{"formula": "In3P2", "sg": "P-4m2, no. 115", "xc": "r2SCAN+rVV10", "volume [Å³/atom]": 26}
{"formula": "Cr2GeO5", "sg": "P41", "xc": "r2SCAN+U", "formation energy [eV/atom]": -2.2}